Within r²SCAN+rVV10, a rearranged form of bare monoclinic ZrO2(001), after replacing 2.8 O per nm² by S (1.07 nm² cell) is found to have a mean net atomic charge (Bader) of added S with 2 Zr neighbours of -1.16 e and a ⟨d(S–Zr)⟩ for added S bonded to 2 Zr of 2.529 Å. Within r²SCAN+rVV10, initially bare HfN(100), after adsorbing 14.7 F per nm² (0.81 nm² cell) (remark: a rebuilt layer, which a real surface needn't reach; r2SCAN+rVV10's magnetism here may be an artefact) is found to have a mean net atomic charge (Bader) of added F with 2 Hf neighbours of -0.74 e and a ⟨d(F–Hf)⟩ for added F bonded to 2 Hf of 2.096 Å. H-terminated Ge(110) (one H per top Ge atom) with 0.7 HF per nm² adsorbed (1.36 nm^2 surface supercell) was studied in r²SCAN+rVV10 (remark: a rebuilt layer, which a real surface needn't reach), where its mean net atomic charge (Bader) of added F with 1 Ge neighbours equals -0.73 e and its ⟨d(F–Ge)⟩ for added F bonded to 1 Ge equals 1.764 Å. F-covered Rh(111) at a coverage of 4.0 F atoms/nm², starting from the clean surface (0.75 nm^2 surface supercell) was studied in r²SCAN+rVV10 (remark: r2SCAN+rVV10's magnetism here may be an artefact), where its avg. Bader charge of F(ads) (fcc hollow, bound to 3 Rh) equals -0.63 e and its mean bonded F–Rh interatomic distance for added fluorine occupying an fcc hollow and attached to 3 Rh equals 2.212 Å. Within r²SCAN+rVV10, F-covered Ru(101̄0) at a coverage of 2.2 F atoms/nm², starting from the clean surface (0.92 nm^2 surface supercell) (remark: not fully relaxed; r2SCAN+rVV10's magnetism here may be an artefact) is found to have a mean net atomic charge (Bader) of added F with 2 Ru neighbours of -0.66 e and a ⟨d(F–Ru)⟩ for added F bonded to 2 Ru of 2.108 Å. initially bare anatase TiO2(001), after adsorbing 3.1 HCl per nm² (1.28 nm² cell) was studied in r²SCAN+rVV10 (remark: a rebuilt layer, which a real surface needn't reach; the starting surface has a lower form), where its mean net atomic charge (Bader) of added Cl with 1 Ti neighbours equals -0.60 e and its ⟨d(Cl–Ti)⟩ for added Cl bonded to 1 Ti equals 2.303 Å. Within r²SCAN+rVV10, a slab of GaN(0001) passivated with OH on ¾ of its uppermost Ga atoms and H₂O on the remaining ¼, at an added HF coverage of 7.6 per nm² (1.05 nm^2 surface supercell) (remark: a rebuilt layer, which a real surface needn't reach; the polar slab has an unscreened field; the starting surface has a lower form) is found to have a mean net atomic charge (Bader) of added H with 1 N neighbours of 0.42 e and a ⟨d(H–N)⟩ for added H bonded to 1 N of 1.021 Å. Within r²SCAN+rVV10, a rearranged form of amorphous Ta2O5 with OH, after adsorbing 1.6 HCl per nm² (1.27 nm² cell) (remark: one patch of a glass that a learned potential made; the starting surface has a lower form) is found to have a mean net atomic charge (Bader) of added Cl with 1 Ta neighbours of -0.65 e and a ⟨d(Cl–Ta)⟩ for added Cl bonded to 1 Ta of 2.405 Å. HBr/β-Si₃N₄(101̄0) (4.5 molecules nm⁻² adsorbed on the clean surface) (1.32 nm^2 surface supercell) was studied in r²SCAN+rVV10 (remark: a rebuilt layer, which a real surface needn't reach), where its mean net atomic charge (Bader) of added H with 1 N neighbours equals 0.41 e and its ⟨d(H–N)⟩ for added H bonded to 1 N equals 1.012 Å. Within r²SCAN+rVV10, Cl-covered Ag(111) at a coverage of 4.6 Cl atoms/nm², starting from the clean surface (0.86 nm^2 surface supercell) is found to have an avg. Bader charge of Cl(ads) (fcc hollow, bound to 3 Ag) of -0.52 e and a mean bonded Cl–Ag interatomic distance for added chlorine occupying an fcc hollow and attached to 3 Ag of 2.612 Å. Within r²SCAN+rVV10, fluorinated MgO(111), with 13.1 bridging F per nm², after adsorbing 4.4 HF per nm² (0.92 nm² cell) (remark: a rebuilt layer, which a real surface needn't reach) is found to have a mean net atomic charge (Bader) of added H with 1 O neighbours of 0.59 e and a ⟨d(H–O)⟩ for added H bonded to 1 O of 0.962 Å. Within r²SCAN+rVV10, diamond(111), with one H on each top C atom, after adsorbing 4.6 H per nm² (0.88 nm^2 surface supercell) (remark: a rebuilt layer, which a real surface needn't reach) is found to have a mean net atomic charge (Bader) of added H with 1 C neighbours of 0.00 e and a ⟨d(H–C)⟩ for added H bonded to 1 C of 1.061 Å. Within r²SCAN+rVV10, the (0001) surface of α-quartz SiO₂ with 9.7 F per nm², then 0.7 HF per nm² adsorbed (1.44 nm^2 surface supercell) (remark: a rebuilt layer, which a real surface needn't reach) is found to have a mean net atomic charge (Bader) of added F with 1 Si neighbours of -0.87 e and a ⟨d(F–Si)⟩ for added F bonded to 1 Si of 1.572 Å. C54-TiSi₂(001), restructured from the clean surface, after adsorbing 3.8 S per nm² (1.57 nm^2 surface supercell) was studied in r²SCAN+rVV10 (remark: a rebuilt layer, which a real surface needn't reach), where its mean q_Bader(S) for added S bonded to 2 Si and 2 Ti equals -1.35 e, its ⟨d_S–Ti⟩ for added S with 2 Si and 2 Ti neighbors equals 2.759 Å and its mean S–Si distance for added S bonded to 2 Si and 2 Ti equals 2.242 Å. the Ir(111) surface with a quarter monolayer of fcc-hollow O ((2×2) ordered) after taking up 15.7 F per nm² (1.02 nm^2 surface supercell) was studied in r²SCAN+rVV10 (remark: a rebuilt layer, which a real surface needn't reach), where its mean net atomic charge (Bader) of added F with 1 Ir neighbours equals -0.50 e and its ⟨d(F–Ir)⟩ for added F bonded to 1 Ir equals 1.878 Å. Within r²SCAN+rVV10, Cl-covered Pd(111) at a coverage of 5.1 Cl atoms/nm², starting from the clean surface (0.79 nm^2 surface supercell) (remark: its electronic state is in doubt; r2SCAN+rVV10's magnetism here may be an artefact) is found to have an avg. Bader charge of Cl(ads) (fcc hollow, bound to 3 Pd) of -0.40 e and a mean bonded Cl–Pd interatomic distance for added chlorine occupying an fcc hollow and attached to 3 Pd of 2.455 Å.